Calculated properties

r2SCAN gives the calcium indium nitride Ca9In3N2 (space group P-3m1) a bulk modulus K of 39 GPa. r2SCAN predicts that the praseodymium rhodium carbide PrRh3C (space group Pm-3m) has a bulk modulus K of 199 GPa. r2SCAN gives the Sr-Mg-Ir-Ga compound SrMg2IrGa (space group P4/mmm) a bulk modulus K of 64 GPa. r²SCAN+rVV10 predicts that ordered CaSn0.5Ge0.5Se2 (space group P2/m) has a bulk modulus K of 56 GPa. r2SCAN predicts that the La-Sc-Pd-Sn compound LaScPd2Sn2 (space group P-3m1) has a bulk modulus K of 92 GPa. r2SCAN predicts that the Mn-Co-Ga compound Mn2Co5Ga3 (space group R-3m) has a bulk modulus K of 180 GPa. r2SCAN predicts that Pt6Ge2Si (space group P-62m) has a bulk modulus K of 204 GPa. r2SCAN predicts that the Ni-Zn-Ga compound Ni6ZnGa (space group P4/mmm) has a bulk modulus K of 198 GPa. r²SCAN+rVV10 gives the gold tantalum sulfide AuTa2S6 (space group C2/m) a bulk modulus K of 48 GPa. r2SCAN predicts that ordered Hf0.5Ti0.5In (space group P4/mmm) has a bulk modulus K of 101 GPa. r2SCAN gives Sr3AlSbO7 (space group I4mm) a bulk modulus K of 121 GPa. r2SCAN predicts that BaCu2Ge3O9·H2O (space group Cmcm) has a bulk modulus K of 96 GPa.